First-principles data

* GeP2O6F2 in P-3: r²SCAN+D3(BJ) m_e* 0.76 m₀
* CsSnF3 (cesium tin fluoride) in No. 161, with the lattice vectors of CsPbF3: LAK (remark: doubtful) m_e* 0.92 m₀